Calculated properties

| Crystal | Space group | Case | Method | Remark | Principal ¹⁹³Ir hyperfine value (smallest in size) [MHz] | Principal ¹⁹³Ir hyperfine value (middle in size) [MHz] | Principal ¹⁹³Ir hyperfine value (largest in size) [MHz] |
|---|---|---|---|---|---|---|---|
| 4H-SiC | P63mc | interstitial Ir, 4H polytype, charge 0, spin 1/2, about C1 symmetry, nucleus: Ir with 3 C at 1.93 to 2.15 Å and 5 Si at 2.14 to 2.60 Å, part of the defect, 1.93 Å from the atom with the most spin | HSE06 | transition-metal guests' couplings missed their lab check; much of the isotropic part may be the PAW potential's error; the PAW potential made test molecules' isotropic parts too large; the orbital term is left out, and may be large; the isotropic part lacks core polarization; in a test radical the isotropic part was over 25% off the all-electron value | -21.6 | -39.8 | -63.0 |